First-principles data

trigonal HgCd5S2Te4 (P3m1, No. 156) / GGA-PBEsol / atomic volume: 30.9 Å³ per atom
orthorhombic lanthanum gold selenide LaAuSe2 (Pnnm, No. 58), biaxial ε∥ = -1.5%, (010) plane / optB88-vdW / atomic volume: 28.2 Å³ per atom